First-principles data

| compound | space group | method | result |
|---|---|---|---|
| Ba8Pt4Ag | No. 8 | r²SCAN | EFG Vzz (Ag) -2.03 ×10²¹ V/m²; Ag quadrupolar asymmetry parameter ηQ 0.44 |
| Sr3In2Ge | No. 63 | r²SCAN | EFG Vzz (In) -8.57 ×10²¹ V/m²; In quadrupolar asymmetry parameter ηQ 0.70; In quadrupolar coupling magnitude 160 MHz; max. NQR freq. (In) 25.6 MHz; EFG Vzz (Ge) -6.75 ×10²¹ V/m²; Ge quadrupolar asymmetry parameter ηQ 0.43 |